Formula & Case & Method & Remark & Segregation energy from its most stable site in bulk Al (negative if bound) [eV] \\
\hline
intergranular titanium diffusion along the Σ3(111)[1-10] symmetrical tilt boundary in fcc aluminum & - & PBEsol & the same calculation in r2SCAN missed its lab check & -0.02 \\
in-plane Si diffusion at the Al(111)/TiN(111) coincidence interface (Ti-terminated TiN) & near-coincidence 13:12 cell, rotated through 16.1°, TiN layer under -1.7% and -1.7% in-plane strain & RPBE & the same calculation in r2SCAN missed its lab check; an idealized interface & -0.50 \\